Ti10Sn7 (P-31m)
functional: SG4
N(E) within ~0.4 eV of E_F: 0.883 states/eV per atom